Simulation summary

Crystal & Space group & System & Functional & Remark & ΔE_f [eV] \\
\hline
GaPtMo₆ & Pm3̄ & neutral Mo_{Ga} center, supercell size: 32 atoms, reference: pure elements & HSE06 & doubtful: it includes the strain energy of another functional's geometry & 1.62 \\